Computed values

Task: estimate the r²SCAN result for SrRhAtO6 [P312].
Answer: in-plane (ab) hole effective mass 2.8 m0 and c-axis hole effective mass 5.8 m0

Q: What does r2SCAN+rVV10 give for C17H19NO3 [P2_1]?
A: The m*h,b is 6.3 m0.

Task: estimate the r²SCAN result for the cesium potassium scandium fluoride Cs2KSc3F12 [R-3m].
Answer: in-plane (ab) hole effective mass 31 m0 and c-axis hole effective mass 9.8 m0

Q: What does r2SCAN+rVV10 give for Fr2PBr5 [I4mm]?
A: The in-plane (ab) hole effective mass is 1.4 m0.